At the r2SCAN level, tetragonal Ba₄MnFeHfTaO₁₁F [#131] shows a net magnetization of 0.00 μB/atom.

According to r2SCAN, monoclinic Ag₃InGeO₅ [#13] has a net magnetization of 0.00 μB/atom.